Y6As3TeSe2 (space group C2/m); r2SCAN+rVV10; EFG Vzz (Te): 1.76 ×10²¹ V/m²; Te-site field-gradient asymmetry parameter: 0.08; EFG Vzz (Se): -0.46 ×10²¹ V/m²; Se-site field-gradient asymmetry parameter: 0.97
FrN4 (space group P6/mmm, no. 191); r2SCAN+rVV10; Fermi-level DOS including spin-orbit effects: 0.42 per eV per atom
Au2InSn2 (space group P21/m, no. 11); r2SCAN; Au 5d partial density of states at the Fermi level per eV per Au atom: 0.087; In 5s partial density of states at the Fermi level per eV per In atom: 0.12; In 5p partial density of states at the Fermi level per eV per In atom: 0.42; Sn 5s partial density of states at the Fermi level per eV per Sn atom: 0.085; Sn 5p partial density of states at the Fermi level per eV per Sn atom: 0.47
CrRuRh6 (space group P4/mmm, no. 123); r2SCAN; avg. Bader charge (Cr): 1.00 e; avg. Bader charge (Ru): 0.23 e; avg. Bader charge (Rh): -0.21 e
Ti2WFe (space group P4/mmm, no. 123); r2SCAN; EFG Vzz (Fe): -2.11 ×10²¹ V/m²; Fe-site field-gradient asymmetry parameter: 0.00
Ac3N2Cl3 (space group Cmcm, no. 63); r2SCAN+rVV10; volume per atom: 24.5 Å³/atom
Y3Ni8Ga (space group R3m, no. 160); r2SCAN; Ga 4p PDOS per atom integrated over occupied states: 2.3; centre of gravity of the occupied Ga 4p states with respect to the Fermi energy: -3.47 eV
V5Fe4Co (space group P4/mmm, no. 123); r2SCAN + spin-orbit coupling; magnetic polarization J (spin only): 0.07 T